Computed values

With HSE06, we obtain for C2Nb2Ta [R-3m] an electronic density of states near the Fermi level (within about 0.2 eV) of 0.266 states/eV per atom.